Relaxed structures from a DFT study of P on Si's site next to interstitial N in SiC (P63mc)

They can include metastable forms and reference structures, such as a clean host or a free molecule. Learned potentials proposed many of the starting structures, and made any amorphous part.

A periodic cell (C200NPSi199, charge +2), relaxed in r2SCAN:
401
Lattice="15.3894 0 0 -7.6947 13.3276 0 0 0 20.1543" pbc="T T T"
Si 3.077 0 0
Si 6.155 0.001 0.002
Si 9.233 0.001 0.001
Si 12.311 0 -0.001
Si 4.617 2.667 0
Si 7.694 2.666 0.003
Si 10.772 2.667 -0.001
Si 6.156 5.332 0
Si 9.234 5.332 0
Si 7.695 7.996 0
Si -6.156 10.661 0.001
Si -3.079 10.663 -0.002
Si 6.156 10.661 0.001
Si -7.695 13.326 -0.002
C 0 0.001 1.888
C 3.076 0.003 1.891
C 6.155 0.005 1.891
C 9.234 0.005 1.891
C 12.313 0.003 1.889
C -1.539 2.668 1.885
C 1.539 2.669 1.884
C 4.616 2.67 1.89
C 7.695 2.669 1.893
C 10.773 2.67 1.89
C -3.079 5.336 1.884
C 0 5.339 1.881
C 3.079 5.336 1.883
C 6.156 5.335 1.89
C 9.234 5.334 1.89
C -4.617 8 1.888
C -1.544 8.005 1.878
C 1.543 8.006 1.877
C 4.617 8 1.887
C 7.695 7.999 1.89
C -6.157 10.664 1.891
C -3.08 10.668 1.888
C 0 10.669 1.885
C 3.08 10.668 1.887
C 6.156 10.665 1.891
Si 0.001 1.778 2.507
Si 3.079 1.781 2.513
Si 6.155 1.782 2.52
Si 9.234 1.782 2.52
Si 12.31 1.78 2.51
Si -1.541 4.448 2.501
Si 1.542 4.448 2.501
Si 4.617 4.447 2.516
Si 7.695 4.447 2.519
Si 10.773 4.447 2.516
Si -3.078 7.113 2.512
Si 0 7.127 2.49
Si 3.078 7.114 2.511
Si 6.156 7.112 2.517
Si 9.234 7.111 2.517
Si -4.617 9.777 2.517
Si -1.54 9.783 2.51
Si 1.54 9.783 2.51
Si 4.617 9.777 2.516
Si 7.695 9.775 2.518
Si -6.157 12.441 2.518
Si -3.079 12.444 2.517
Si -0.001 12.446 2.517
Si 3.078 12.444 2.516
Si 6.156 12.441 2.517
C 0.001 1.779 4.407
C 3.078 1.784 4.413
C 6.154 1.787 4.42
C 9.237 1.786 4.421
C 12.311 1.782 4.412
C 4.616 4.449 4.415
C 7.695 4.449 4.417
C 10.776 4.448 4.417
C -1.537 4.452 4.4
C 1.539 4.453 4.399
C -3.075 7.113 4.415
C 0 7.148 4.378
C 3.076 7.116 4.411
C 6.155 7.113 4.415
C 9.235 7.112 4.416
C -4.617 9.778 4.416
C -1.541 9.791 4.406
C 1.54 9.792 4.406
C 4.616 9.779 4.414
C 7.694 9.777 4.417
C -6.158 12.443 4.42
C -3.08 12.449 4.415
C 3.08 12.45 4.415
C 6.156 12.443 4.418
C -0.001 12.452 4.414
Si -0.002 0.001 5.032
Si 3.077 0.006 5.034
Si 6.154 0.009 5.035
Si 9.234 0.009 5.035
Si 12.312 0.005 5.032
Si -1.54 2.668 5
Si 1.542 2.671 5.009
Si 4.615 2.675 5.038
Si 7.695 2.674 5.038
Si 10.775 2.673 5.037
Si -3.076 5.336 5.029
Si 3.079 5.339 5.028
Si 6.156 5.337 5.035
Si 9.234 5.337 5.035
Si 0.003 5.38 4.957
Si -4.617 8.001 5.034
Si -1.54 8.02 5.018
Si 1.542 8.021 5.017
Si 4.617 8.002 5.033
Si 7.695 7.999 5.035
Si -6.157 10.663 5.036
Si -3.08 10.673 5.031
Si -0.001 10.677 5.029
Si 3.079 10.673 5.03
Si 6.156 10.663 5.034
C 0.003 5.435 6.826
C 3.071 0.012 6.928
C 6.152 0.011 6.928
C 9.234 0.011 6.928
C 12.316 0.012 6.934
C 15.385 0.002 6.942
C -1.52 2.678 6.913
C 1.521 2.682 6.923
C 4.605 2.675 6.936
C 7.696 2.673 6.932
C 10.789 2.673 6.942
C -3.069 5.33 6.938
C 3.075 5.337 6.928
C 6.155 5.335 6.928
C 9.238 5.333 6.929
C -4.614 7.998 6.928
C -1.542 8.031 6.91
C 1.543 8.033 6.909
C 4.616 8.001 6.926
C 7.696 7.997 6.927
C -6.157 10.664 6.93
C -3.081 10.678 6.923
C -0.001 10.681 6.922
C 3.08 10.679 6.923
C 6.155 10.663 6.929
Si -0.001 3.672 7.323
Si 13.852 0.896 7.536
Si 12.339 3.55 7.547
Si -1.547 6.268 7.522
Si 1.556 6.269 7.519
Si -3.083 8.905 7.549
Si 0.001 8.911 7.546
Si 3.085 8.905 7.548
Si 1.534 0.89 7.551
Si 4.614 0.896 7.557
Si 7.693 0.895 7.557
Si 10.77 0.891 7.557
Si 3.061 3.562 7.561
Si 6.153 3.56 7.557
Si 9.238 3.559 7.557
Si 4.619 6.224 7.555
Si 7.696 6.22 7.557
Si 10.774 6.221 7.555
Si 6.157 8.882 7.555
Si 9.234 8.882 7.556
Si 7.693 11.542 7.556
Si -4.62 11.556 7.554
Si -1.542 11.563 7.554
Si 1.539 11.562 7.554
Si 4.619 11.552 7.552
N -0.05 4.106 9.032
C -1.563 6.305 9.431
C 1.577 6.304 9.426
C -3.09 8.904 9.447
C 0.002 8.911 9.447
C 3.093 8.907 9.446
C 1.552 0.809 9.457
C 13.812 0.845 9.486
C 4.613 0.887 9.458
C 7.692 0.891 9.455
C 10.767 0.88 9.459
C 3.032 3.539 9.474
C 12.391 3.496 9.495
C 6.151 3.553 9.456
C 9.249 3.551 9.456
C 4.611 6.21 9.453
C 7.699 6.211 9.454
C 10.791 6.195 9.453
C 6.156 8.872 9.453
C 9.236 8.87 9.453
C -4.616 11.533 9.453
C 4.617 11.535 9.452
C 7.686 11.529 9.456
C -1.543 11.559 9.453
C 1.54 11.557 9.453
C -0.052 3.058 9.805
Si 0.013 5.583 10.028
Si 6.156 0.002 10.082
Si 10.752 2.639 10.099
Si 4.621 2.66 10.088
Si 7.694 2.662 10.082
Si -3.048 5.344 10.088
Si 3.068 5.337 10.08
Si 6.156 5.329 10.08
Si 9.238 5.327 10.082
Si -4.611 7.99 10.076
Si 4.616 7.992 10.076
Si 7.696 7.986 10.079
Si -1.554 8.061 10.075
Si 1.559 8.059 10.073
Si 6.151 10.639 10.083
Si 9.238 10.643 10.081
Si -3.077 10.665 10.079
Si -0.002 10.68 10.077
Si 3.074 10.664 10.08
Si -4.585 13.282 10.088
Si 1.524 13.324 10.083
Si 4.56 13.269 10.099
Si 7.706 13.271 10.103
Si 1.673 2.49 10.214
P 13.698 2.471 10.202
C 0.004 5.298 11.894
C 13.815 2.608 11.984
C 4.618 2.658 11.975
C 7.693 2.663 11.968
C 10.766 2.655 11.977
C -3.074 5.323 11.962
C 3.075 5.325 11.962
C 6.155 5.326 11.967
C 9.236 5.325 11.967
C -1.539 7.997 11.961
C 1.539 7.997 11.96
C 4.615 7.989 11.964
C 7.695 7.988 11.966
C 10.775 7.987 11.963
C 6.152 10.649 11.969
C 9.235 10.649 11.968
C -3.076 10.655 11.968
C -0.001 10.662 11.967
C 3.074 10.654 11.968
C -4.61 13.312 11.977
C -1.54 13.324 11.971
C 1.534 13.322 11.971
C 4.603 13.305 11.979
C 7.694 13.303 11.978
C 1.566 2.622 12.052
Si 0.015 1.726 12.638
Si 12.253 1.732 12.646
Si 6.16 1.771 12.606
Si 9.218 1.768 12.61
Si -1.546 4.446 12.581
Si 1.553 4.434 12.596
Si 4.62 4.438 12.603
Si 7.693 4.439 12.603
Si 10.766 4.438 12.604
Si -3.077 7.11 12.599
Si 0.001 7.111 12.585
Si 3.078 7.106 12.598
Si 6.155 7.102 12.6
Si 9.233 7.102 12.601
Si -4.613 9.764 12.601
Si -1.537 9.774 12.604
Si 1.534 9.772 12.603
Si 4.612 9.762 12.603
Si 7.695 9.761 12.603
Si -6.145 12.416 12.612
Si -3.069 12.425 12.609
Si -0.004 12.435 12.605
Si 3.06 12.419 12.613
Si 6.147 12.413 12.613
Si 3.118 1.745 12.65
C -0.007 1.763 14.505
C 3.089 1.762 14.523
C 6.157 1.772 14.498
C 9.231 1.772 14.498
C 12.304 1.764 14.511
C -1.534 4.425 14.468
C 1.536 4.435 14.484
C 4.615 4.436 14.494
C 7.694 4.438 14.494
C 10.773 4.436 14.492
C -3.077 7.1 14.488
C -0.001 7.093 14.475
C 3.077 7.102 14.489
C 6.155 7.103 14.493
C 9.234 7.103 14.492
C -4.616 9.766 14.493
C -1.538 9.767 14.494
C 1.536 9.767 14.493
C 4.614 9.767 14.494
C 7.694 9.767 14.494
C -6.155 12.431 14.5
C -3.076 12.431 14.499
C -0.002 12.434 14.497
C 3.072 12.431 14.501
C 6.152 12.429 14.5
Si 1.543 2.658 15.124
Si 4.625 2.662 15.132
Si 7.693 2.663 15.125
Si 10.762 2.663 15.13
Si 13.846 2.656 15.126
Si 0.002 5.322 15.112
Si 3.079 5.327 15.117
Si 6.156 5.328 15.12
Si 9.231 5.328 15.12
Si 12.311 5.325 15.112
Si -1.539 7.99 15.113
Si 1.539 7.99 15.113
Si 4.617 7.99 15.118
Si 7.694 7.99 15.12
Si 10.772 7.99 15.118
Si 6.154 10.649 15.123
Si -3.077 10.654 15.122
Si -0.001 10.658 15.122
Si 3.075 10.652 15.123
Si 9.234 10.651 15.123
Si -4.612 13.312 15.135
Si -1.538 13.323 15.125
Si 1.534 13.322 15.126
Si 4.612 13.31 15.133
Si 7.693 13.309 15.131
C 1.538 2.661 17.005
C 4.619 2.664 17.013
C 7.694 2.663 17.009
C 10.77 2.663 17.01
C 13.849 2.662 17.005
C -3.075 5.325 16.997
C -0.002 5.326 16.996
C 3.076 5.327 17.001
C 6.156 5.328 17.006
C 9.234 5.327 17.005
C -1.538 7.992 16.999
C 1.536 7.992 16.999
C 4.616 7.992 17.004
C 7.695 7.992 17.006
C 10.773 7.992 17.003
C -3.078 10.658 17.007
C -0.001 10.66 17.006
C 3.076 10.658 17.007
C 6.155 10.657 17.007
C 9.234 10.657 17.008
C -4.617 13.321 17.015
C -1.539 13.325 17.009
C 1.537 13.325 17.01
C 4.615 13.322 17.012
C 7.694 13.322 17.01
Si 1.539 0.883 17.64
Si 4.618 0.885 17.643
Si 7.694 0.887 17.641
Si 10.77 0.885 17.642
Si 13.849 0.883 17.64
Si 0 3.551 17.635
Si 3.079 3.552 17.638
Si 6.157 3.553 17.642
Si 9.231 3.553 17.641
Si 12.309 3.552 17.637
Si -1.539 6.217 17.631
Si 1.538 6.217 17.631
Si 4.617 6.217 17.635
Si 7.694 6.217 17.638
Si 10.773 6.217 17.633
Si -3.078 8.882 17.634
Si -0.001 8.883 17.633
Si 3.077 8.881 17.634
Si 6.155 8.88 17.638
Si 9.234 8.88 17.638
Si -4.617 11.544 17.642
Si -1.54 11.548 17.639
Si 1.538 11.548 17.639
Si 4.616 11.544 17.641
Si 7.694 11.543 17.641
C 1.538 0.888 19.532
C 4.616 0.889 19.535
C 7.694 0.889 19.535
C 10.773 0.889 19.534
C 13.85 0.888 19.531
C -0.001 3.555 19.527
C 3.077 3.554 19.53
C 6.156 3.555 19.535
C 9.233 3.554 19.534
C 12.311 3.555 19.53
C -1.54 6.22 19.524
C 1.539 6.22 19.524
C 4.617 6.22 19.529
C 7.695 6.219 19.532
C 10.773 6.219 19.528
C -3.08 8.886 19.526
C -0.001 8.886 19.526
C 3.079 8.886 19.526
C 6.156 8.884 19.532
C 9.234 8.884 19.532
C -4.618 11.55 19.534
C 7.695 11.549 19.533
C -1.54 11.552 19.532
C 1.539 11.552 19.532
C 4.618 11.55 19.533
Si -1.539 2.666 20.149
Si 1.539 2.666 20.149
Si -3.079 5.333 20.148
Si 0 5.334 20.145
Si 3.079 5.333 20.148
Si -1.541 8 20.145
Si 1.54 8 20.144
Si -4.617 7.997 20.152
Si 4.617 7.997 20.152
Si -0.001 10.664 20.151
Si 3.078 10.663 20.152

A periodic cell (C200NPSi199, charge +1, net moment 1 μB), relaxed in r2SCAN:
401
Lattice="15.3894 0 0 -7.6947 13.3276 0 0 0 20.1543" pbc="T T T"
Si 0 -0.001 0
Si 3.077 0 0.001
Si 6.155 0.002 0.002
Si 9.233 0.002 0.003
Si 12.312 0 0.001
Si 4.617 2.667 0.001
Si 7.695 2.667 0.004
Si 10.772 2.667 0.001
Si 6.156 5.332 0.001
Si 9.234 5.332 0
Si 7.695 7.996 0.001
Si -6.156 10.661 0.002
Si -3.079 10.663 -0.002
Si 3.079 10.663 -0.002
Si 6.156 10.661 0.002
C 0 0.002 1.89
C 3.076 0.004 1.891
C 6.155 0.006 1.891
C 9.235 0.007 1.892
C 12.314 0.005 1.891
C -1.538 2.67 1.885
C 1.539 2.67 1.884
C 4.616 2.671 1.89
C 7.695 2.67 1.894
C 10.774 2.671 1.89
C -3.079 5.337 1.883
C 0 5.341 1.879
C 3.08 5.337 1.882
C 6.156 5.335 1.89
C 9.235 5.335 1.89
C -4.617 8.001 1.888
C -1.545 8.008 1.874
C 1.545 8.008 1.873
C 4.618 8.001 1.887
C 7.695 8 1.89
C -6.157 10.666 1.892
C -3.081 10.669 1.887
C 0 10.67 1.884
C 3.081 10.67 1.887
C 6.157 10.666 1.892
Si 0.001 1.78 2.512
Si 3.078 1.782 2.516
Si 6.155 1.784 2.522
Si 9.235 1.784 2.522
Si 12.312 1.782 2.515
Si -1.54 4.45 2.504
Si 1.542 4.449 2.504
Si 4.617 4.448 2.517
Si 7.695 4.448 2.52
Si 10.774 4.448 2.518
Si -3.077 7.114 2.513
Si 0 7.132 2.488
Si 3.078 7.115 2.512
Si 6.156 7.112 2.518
Si 9.234 7.112 2.519
Si -4.617 9.778 2.518
Si -1.54 9.785 2.51
Si 1.54 9.785 2.51
Si 4.617 9.778 2.518
Si 7.695 9.776 2.521
Si -6.157 12.443 2.521
Si -3.079 12.446 2.518
Si 0 12.447 2.518
Si 3.08 12.446 2.519
Si 6.157 12.443 2.52
C 0.002 1.781 4.41
C 3.078 1.786 4.414
C 6.154 1.788 4.42
C 9.238 1.789 4.422
C 12.314 1.786 4.414
C 10.777 4.45 4.418
C -1.535 4.456 4.398
C 1.539 4.455 4.398
C 4.616 4.451 4.415
C 7.696 4.45 4.417
C -3.075 7.116 4.413
C 3.076 7.118 4.41
C 6.155 7.114 4.415
C 9.235 7.113 4.416
C 0.001 7.156 4.366
C -4.616 9.78 4.416
C -1.541 9.795 4.404
C 1.542 9.796 4.404
C 4.617 9.781 4.415
C 7.695 9.778 4.418
C -6.158 12.445 4.422
C 6.157 12.445 4.42
C -3.08 12.452 4.414
C 0.001 12.455 4.414
C 3.082 12.453 4.417
Si -0.001 0.006 5.042
Si 3.077 0.009 5.039
Si 6.154 0.011 5.038
Si 9.235 0.011 5.038
Si 12.315 0.009 5.039
Si -1.536 2.674 5.014
Si 1.541 2.674 5.021
Si 4.614 2.676 5.042
Si 7.695 2.675 5.041
Si 10.779 2.675 5.042
Si -3.073 5.337 5.033
Si 3.077 5.34 5.031
Si 6.155 5.338 5.037
Si 9.235 5.337 5.037
Si 0.003 5.391 4.958
Si -4.615 8.003 5.036
Si -1.538 8.023 5.018
Si 1.54 8.024 5.017
Si 4.616 8.003 5.035
Si 7.695 8 5.037
Si -6.156 10.666 5.039
Si -3.079 10.676 5.033
Si 0 10.679 5.03
Si 3.08 10.676 5.032
Si 6.156 10.665 5.038
C 0.004 5.452 6.804
C -0.003 0.005 6.947
C 3.072 0.012 6.929
C 6.153 0.013 6.928
C 9.236 0.013 6.929
C 12.321 0.015 6.938
C -1.513 2.684 6.918
C 1.521 2.683 6.924
C 4.605 2.676 6.937
C 7.697 2.674 6.933
C 10.792 2.676 6.945
C -3.067 5.333 6.938
C 3.073 5.339 6.927
C 6.155 5.335 6.929
C 9.238 5.334 6.93
C -4.614 7.999 6.928
C -1.542 8.037 6.907
C 1.545 8.039 6.906
C 4.616 8.002 6.926
C 7.696 7.997 6.928
C -6.156 10.664 6.931
C -3.081 10.68 6.922
C 0 10.685 6.921
C 3.082 10.682 6.923
C 6.156 10.664 6.93
Si 0.007 3.697 7.361
Si -1.54 6.27 7.522
Si 1.55 6.271 7.519
Si -3.082 8.907 7.55
Si 0.001 8.913 7.546
Si 3.084 8.907 7.549
Si 1.535 0.895 7.566
Si 4.613 0.896 7.56
Si 7.694 0.896 7.559
Si 10.774 0.893 7.561
Si 13.857 0.907 7.555
Si 3.055 3.561 7.567
Si 6.151 3.559 7.56
Si 9.241 3.559 7.559
Si 12.348 3.552 7.556
Si 4.615 6.223 7.556
Si 7.696 6.22 7.558
Si 10.777 6.221 7.556
Si 6.156 8.883 7.557
Si 9.234 8.883 7.557
Si 7.693 11.545 7.56
Si -4.618 11.557 7.558
Si -1.541 11.565 7.555
Si 1.54 11.564 7.555
Si 4.62 11.556 7.556
N -0.03 4.149 9.003
C -1.571 6.323 9.428
C 1.576 6.319 9.424
C -3.091 8.907 9.447
C 0.001 8.914 9.446
C 3.093 8.909 9.446
C 1.573 0.785 9.465
C 13.799 0.834 9.5
C 4.614 0.884 9.459
C 7.693 0.891 9.457
C 10.767 0.878 9.463
C 3.025 3.533 9.474
C 9.251 3.549 9.458
C 12.395 3.496 9.498
C 6.148 3.55 9.458
C 4.608 6.207 9.452
C 7.698 6.208 9.455
C 10.79 6.195 9.453
C 6.156 8.869 9.453
C 9.235 8.867 9.454
C -4.61 11.523 9.455
C 4.614 11.53 9.455
C 7.686 11.525 9.457
C -1.542 11.559 9.454
C 1.54 11.558 9.454
C -0.057 3.031 9.778
Si 0.005 5.557 9.994
Si 6.156 0.002 10.082
Si 10.764 2.641 10.098
Si 4.609 2.659 10.086
Si 7.693 2.662 10.081
Si -3.041 5.344 10.082
Si 3.056 5.334 10.072
Si 6.152 5.327 10.078
Si 9.239 5.326 10.081
Si -4.61 7.988 10.074
Si 4.613 7.989 10.074
Si 7.695 7.984 10.078
Si -1.557 8.06 10.072
Si 1.558 8.056 10.07
Si 6.15 10.638 10.082
Si 9.239 10.641 10.08
Si -3.076 10.662 10.079
Si -0.002 10.679 10.076
Si 3.074 10.663 10.079
Si -4.586 13.273 10.089
Si 1.527 13.325 10.084
Si 4.566 13.267 10.102
Si 7.709 13.274 10.099
Si 1.628 2.483 10.195
P 13.741 2.482 10.198
C 0.001 5.295 11.882
C 1.572 2.61 12.046
C 13.8 2.594 11.99
C 4.617 2.655 11.976
C 7.692 2.661 11.969
C 10.765 2.652 11.979
C -3.073 5.321 11.96
C 3.072 5.322 11.959
C 6.153 5.323 11.967
C 9.235 5.323 11.967
C -1.539 7.997 11.96
C 1.537 7.995 11.959
C 4.613 7.986 11.964
C 7.694 7.985 11.967
C 10.775 7.985 11.963
C 6.152 10.646 11.97
C 9.235 10.646 11.968
C -3.074 10.652 11.969
C -0.002 10.66 11.967
C 3.071 10.651 11.969
C -4.606 13.305 11.981
C -1.539 13.322 11.972
C 1.534 13.321 11.973
C 4.598 13.299 11.985
C 7.694 13.3 11.979
Si 0.013 1.729 12.63
Si 3.11 1.742 12.647
Si 12.258 1.729 12.647
Si 6.157 1.77 12.604
Si 9.219 1.767 12.608
Si -1.542 4.433 12.569
Si 1.545 4.421 12.58
Si 4.615 4.434 12.598
Si 7.692 4.437 12.6
Si 10.769 4.435 12.601
Si -3.075 7.105 12.595
Si 0 7.099 12.575
Si 3.074 7.101 12.593
Si 6.153 7.1 12.598
Si 9.234 7.1 12.598
Si -4.613 9.762 12.599
Si -1.536 9.77 12.603
Si 1.532 9.768 12.602
Si 4.61 9.76 12.601
Si 7.694 9.759 12.601
Si -6.145 12.416 12.61
Si -3.07 12.423 12.609
Si -0.004 12.433 12.604
Si 3.06 12.417 12.613
Si 6.147 12.414 12.611
C -0.008 1.76 14.505
C 3.09 1.758 14.524
C 6.157 1.771 14.498
C 9.229 1.77 14.499
C 12.299 1.76 14.517
C -1.535 4.422 14.465
C 1.535 4.431 14.478
C 4.614 4.434 14.493
C 7.694 4.436 14.494
C 10.773 4.433 14.492
C -3.077 7.098 14.487
C -0.001 7.089 14.472
C 3.076 7.099 14.487
C 6.154 7.101 14.492
C 9.234 7.101 14.492
C -4.615 9.764 14.493
C -1.538 9.765 14.494
C 1.535 9.765 14.494
C 4.613 9.765 14.494
C 7.694 9.765 14.495
C -6.154 12.429 14.501
C -3.074 12.428 14.501
C -0.002 12.433 14.498
C 3.07 12.427 14.503
C 6.151 12.427 14.501
Si 1.542 2.655 15.119
Si 4.623 2.659 15.13
Si 7.692 2.661 15.123
Si 10.762 2.659 15.129
Si 13.845 2.653 15.122
Si 0.001 5.317 15.106
Si 3.075 5.323 15.111
Si 6.154 5.325 15.117
Si 9.232 5.325 15.118
Si 12.313 5.321 15.107
Si -1.538 7.987 15.109
Si 1.537 7.986 15.109
Si 4.615 7.988 15.116
Si 7.694 7.988 15.118
Si 10.773 7.988 15.116
Si 6.153 10.649 15.122
Si 9.234 10.65 15.121
Si -3.076 10.652 15.121
Si -0.001 10.656 15.12
Si 3.074 10.65 15.122
Si -4.612 13.311 15.134
Si -1.539 13.321 15.124
Si 1.534 13.32 15.125
Si 4.61 13.309 15.133
Si 7.692 13.309 15.128
C 1.538 2.66 17.004
C 4.619 2.663 17.013
C 7.694 2.663 17.01
C 10.769 2.662 17.012
C 13.848 2.661 17.005
C -0.002 5.324 16.994
C 3.076 5.325 16.999
C 6.155 5.327 17.005
C 9.233 5.326 17.005
C 12.314 5.324 16.996
C -1.538 7.99 16.997
C 1.536 7.99 16.997
C 4.616 7.991 17.003
C 7.694 7.991 17.005
C 10.773 7.991 17.002
C -3.078 10.657 17.007
C -0.001 10.659 17.006
C 3.076 10.657 17.007
C 6.155 10.655 17.008
C 9.234 10.655 17.008
C -4.617 13.319 17.016
C -1.539 13.325 17.01
C 1.537 13.324 17.011
C 4.615 13.32 17.014
C 7.694 13.32 17.01
Si 1.539 0.883 17.639
Si 4.617 0.885 17.642
Si 7.693 0.886 17.642
Si 10.77 0.884 17.642
Si 13.849 0.882 17.639
Si -0.001 3.55 17.633
Si 3.078 3.551 17.636
Si 6.156 3.552 17.642
Si 9.231 3.552 17.641
Si 12.31 3.551 17.636
Si -1.539 6.215 17.628
Si 1.537 6.215 17.628
Si 4.616 6.215 17.633
Si 7.694 6.216 17.637
Si 10.773 6.215 17.632
Si -3.078 8.88 17.632
Si -0.001 8.882 17.631
Si 3.077 8.88 17.632
Si 6.155 8.879 17.637
Si 9.233 8.879 17.637
Si -4.617 11.543 17.642
Si -1.54 11.548 17.638
Si 1.538 11.547 17.639
Si 4.616 11.543 17.641
Si 7.694 11.543 17.64
C 1.538 0.888 19.532
C 4.616 0.889 19.535
C 7.694 0.89 19.535
C 10.773 0.889 19.535
C 13.851 0.888 19.532
C -0.001 3.555 19.526
C 3.077 3.554 19.529
C 6.156 3.555 19.535
C 9.233 3.554 19.534
C 12.311 3.555 19.53
C -1.54 6.22 19.523
C 1.539 6.22 19.522
C 4.617 6.219 19.528
C 7.695 6.219 19.532
C 10.773 6.219 19.527
C -3.08 8.886 19.525
C -0.001 8.887 19.525
C 3.079 8.886 19.525
C 6.156 8.884 19.531
C 9.233 8.884 19.532
C -4.619 11.55 19.534
C 7.695 11.549 19.533
C -1.54 11.552 19.532
C 1.539 11.552 19.532
C 4.618 11.55 19.533
Si -3.078 5.333 20.149
Si 0 5.334 20.145
Si 3.078 5.333 20.148
Si -1.542 8 20.143
Si 1.541 8 20.143
Si -1.539 2.666 20.15
Si 1.539 2.666 20.15
Si -4.617 7.997 20.152
Si 4.617 7.997 20.151
Si -0.001 10.664 20.15
